Simulation summary

## rhombohedral Te2SeI2 [R-3m, No. 166]
optB86b-vdW results
enthalpy of formation: 0.12 eV/atom

## trigonal Ac2AsBr2 [P-3m1, No. 164]
vdW-DF3-opt2 results
enthalpy of formation: -1.77 eV/atom

## hexagonal LaIr5 [P6/mmm, No. 191]
r2SCAN+rVV10 results
enthalpy of formation: -0.28 eV/atom

## orthorhombic Sr(OH)2 (strontium hydroxide) [Pnma, No. 62]
r2SCAN+rVV10 results
enthalpy of formation: -2.01 eV/atom
measured: formation enthalpy = -959 kJ/mol (298 K)